Calculated properties

Be on C's site next to Si on C's site in C (space group Fd-3m) (charge -1, spin 1/2, about C3v symmetry, nucleus: C with 4 C at 1.54 to 1.56 Å, 4.23 Å from the atom with the most spin, mean of 3 alike) was studied in PBEsol on HSE06 geometries, where its isotropic ¹³C hyperfine coupling constant equals 8.11 MHz, its b(¹³C) (where A∥ = a + 2b) equals 0.59 MHz and its ∫(ρ↑ − ρ↓) dV over the atom's Voronoi cell equals 0.005 electrons.